Simulation summary

Crystal; Symmetry; System; Theory; Remark; Result
W(NtBu)2(NMe2)2 adsorbed on hydroxylated α-Al2O3(0001), with 15.3 bridging OH per nm²; -; coverage 0.73 per nm², intact; ωB97M-V//r2SCAN+rVV10; not checked against measurements; adsorption energy (negative if bound) -1.18 eV
gaseous SiMe2(NHSiMe3); -; name: dimethyl(trimethylsilylamido)silicon; CCSD(T)//ωB97X-D3(BJ); not checked against measurements; "vertical ionization energy 6.60 eV; adiabatic ionization energy 5.45 eV; vertical electron affinity 0.30 eV; adiabatic electron affinity 1.09 eV; anion vertical detachment energy 1.83 eV"
c-boron phosphide; -; Cu_i, charge +1, no free-carrier scattering, 1e20 defects/cm³; r2SCAN + T-matrix and Boltzmann transport; this method missed its lab check on dopants that give free carriers; "reduction of the lattice thermal conductivity at 300 K 60 %; added thermal resistivity at 300 K 3.2 m K/kW"
clean Co(0001); -; ordered monolayer of the carboxylic acid C3H6O2 (R-COOH → RCOO* + ½ H2, R = ethyl), 3.81 molecules per nm², 1 per cell; BEEF-vdW on rev-vdW-DF2 geometries; "not checked against measurements; uncertain by about 0.2 μB"; change in the ferromagnetic slab's spin moment on coating 0.0 μB per molecule
gas-phase dissociation AlCl(SMe) → AlCl + SMe; -; -; ωB97M-V//ωB97X-D3(BJ); not checked against measurements; bond dissociation energy at 0 K 1.60 eV
MgO; Fm-3m; N on O's site next to interstitial H, charge 0, C3v symmetry, local vibrational mode: the highest of 2, mainly a stretch of N-H; PBEsol at r2SCAN's lattice; -; harmonic wavenumber 3304 cm-1
IGZO; P2/m, no. 10; Zn_In, Ga and Zn ordered in rows, charge -1, on the In site with 6 O at 2.15 to 2.21 Å; r2SCAN meta-GGA; -; Bader charge of Zn (one atom 3.5 Å from the defect's centre) 1.32 e
amorphous TiO2 with 4.1×10¹⁴ OH/cm²; -; "HfCl4 adsorbed on a full inhibitor layer of butanethiol (bound by BuSH + OH* → C4H9S* + H2O; 2.7 per nm²), 1.46 nm² cell, gas at 10 Pa"; transition-state theory on optB88-vdW//r2SCAN+rVV10; "not checked against measurements; one patch of a glass that a learned potential made; with estimated vibrations"; log10 of the equilibrium fractional coverage by the intact molecule, ignoring reactions (250 °C) 0.0
t-HfO2 (101) slab in vacuum (P42/nmc, 5 cation layers); -; indexed on a 3.6 × 3.6 × 5.2 Å cell, with 3 NH3 taken up on each face per 45 Å² cell; r2SCAN+rVV10; "not checked against measurements; it may have no barrier to the lower form; only metastable"; "mean bond length in cation layer 1 (counted from the surface, mean of both faces) 2.131 Å; mean bond length in cation layer 2 (counted from the surface, mean of both faces) 2.120 Å; mean bond length in cation layer 3 (counted from the surface, mean of both faces) 2.135 Å"
an isolated pair of neutral Rb and Mo atoms; -; lowest electronic state found, relative to the separate atoms; scalar-relativistic MP2; not checked against measurements; "interaction energy (1.6 Å apart) 17.26 eV; interaction energy (1.8 Å apart) 8.168 eV; interaction energy (2 Å apart) 4.244 eV"
bulk MnCl2; R-3m; etch reaction MnCl2(s) + Hhfac(g) → MnCl(hfac)(g) + HCl(g); HSE06-D3(BJ)//r2SCAN+rVV10; only r2SCAN+rVV10 has a lab check's verdict; overall reaction energy per atom removed 2.26 eV
otherwise H-saturated Si(110) surface; -; "band of the bend of SiH bonded to Ge and two Si (mixed with the bend of SiH bonded to three Si; 2 modes per cell) at the reacting site after the step SiH2Cl2(g) → SiHCl2* + H* (at two bonded surface atoms (bare Ge and bare Ge)), 1.3 nm² cell"; r2SCAN+rVV10; "not checked against measurements; this method's intensities are noisy on Si and Ge, and weak ones by twofold or more; the product may have lower forms"; infrared intensity (per cell, field normal to the surface) 2.4 km/mol
TiN(111) covered by a complete O layer continuing the N sublattice, with H on one third of the O atoms; -; reaction Mo(CO)6 → Mo(CO)5* + CO, 0.93 nm² cell; optB88-vdW//r2SCAN+rVV10; "r2SCAN+rVV10 missed its lab check on barriers; the saddle may be that of another motion"; "activation barrier (from the adsorbed state) 1.26 eV; transition-state energy (relative to the separated reactants) 0.66 eV"
gas-phase reaction SnH3(NiPr2) → SnH4 + iPrN=CMe2; -; -; PBE0-D3(BJ); not checked against measurements; "reaction enthalpy at 298 K 54.2 kJ/mol; reaction entropy at 298 K and 1 bar 162 J/(mol K)"
sinoite (disilicon dinitride oxide); -; Zr_Si; r2SCAN meta-GGA; -; "Bader charge of the Zr atom (defect charge 0) 2.46 e; Bader charge of the Zr atom (defect charge -2) 2.16 e"
Ir(111)-(2×2) with 0.25 ML of O in fcc sites; -; "C atom (bonded to 3 H and C; one of 3 alike) of intact adsorbed AlEt3, coverage 0.98 per nm²"; r2SCAN on r2SCAN+rVV10 geometries; at best metastable, as a reacted form is lower; "Bader charge of C (ground state) 0.01 e; Bader charge of C (with the core hole, counting its charge) -1.10 e; adsorbate's gain of Bader electrons with the core hole (which overstates the charge transfer) 0.50"
electron-induced loss of a singly charged bromine cation from gas-phase RuClBr3 leaving neutral RuClBr2 and 2 free electrons; -; -; r2SCAN-D4//ωB97X-D3(BJ); not checked against measurements; thermochemical threshold energy at 0 K 14.01 eV
adsorbate-free AlN(11-20); -; reaction Ga (adatom) + Al (top layer) → Ga (top layer) + Al (adatom) (an adatom's exchange into the top layer), 1.07 nm² cell; RPBE//r2SCAN+rVV10; not checked against measurements; reaction energy 1.84 eV
a free-standing (101) film of 6 cation layers cut from tetragonal (P42/nmc) Hf0.5Zr0.5O2; -; indexed on a 3.6 × 3.6 × 5.2 Å cell, Hf and Zr in alternate planes, bare, doped with 2 Gd for Hf and 1 O vacancy per 45 Å² cell, dopants in the outermost cation layer; LDA on r2SCAN+rVV10 geometries; "the same calculation in r2SCAN+rVV10 missed its lab check; the doped film is only metastable; the doped film is only metastable with the dopants in the middle"; segregation energy from the film's middle (negative if favorable) -0.652 eV per Gd
aqueous-phase [As(C2O4)(OH)]; -; "trigonal pyramidal, singlet, ligand bound by 2 carboxyl O; ligand, in any protonation state: oxalate"; ωB97M-V/SMD//B3LYP-D4 with no outer waters; -; "HOMO energy -10.730 eV; LUMO energy (may be a diffuse state) 0.283 eV; continuum solvation energy -117.8 kJ/mol; dipole moment 12.67 D"
unsupported (110) nanosheet comprising 8 cationic layers of orthorhombic Pca21-ZrO2; -; polar axis c, at +3% biaxial strain, bare; PBEsol on r2SCAN+rVV10 geometries; not checked against measurements; "surface energy (mean of both faces, relative to the equally strained crystal) 1.40 J/m²; energy relative to the bulk monoclinic (P21/c) phase without strain 563.3 meV per cation; energy of the equally strained crystal that it was cut from relative to the bulk monoclinic (P21/c) phase without strain 134.2 meV per cation; magnitude of the difference between its faces' vacuum levels 0.00 eV"
the gas-phase ion-pair formation e⁻ + Nb(OEt) → Nb⁺ + OEt⁻ + e⁻; -; -; r2SCAN-D4//ωB97X-D3(BJ); "not checked against measurements; an atom's spin-orbit lowering may be too small"; thermochemical threshold energy at 0 K 9.63 eV
interstitial H defect in the near-interface region of a HfO2/SiO2/Si0.75Ge0.25(001) stack with the Si0.75Ge0.25 strained to match Si; -; 0.4 Å into the Si0.75Ge0.25 from interface 4, the lower (001) face of Si0.75Ge0.25 against SiO2, bonded to 2 Si at charge +1, bonded to 1 Si at charge -1; HSE06 hybrid DFT; "one site in one model; this method missed its lab check"; isotropic Si-29 hyperfine coupling of the atom with the most spin (charge state 0) -188.9 MHz
H2 over fluorinated β-Ga2O3(010) bearing F at 2.9 nm⁻² in terminal and 8.7 nm⁻² in bridging sites; -; coverage 0.73 per nm², intact; rev-vdW-DF2//r2SCAN+rVV10; "not checked against measurements; the surface is metastable, as it has a lower form"; adsorption energy (negative if bound) -0.17 eV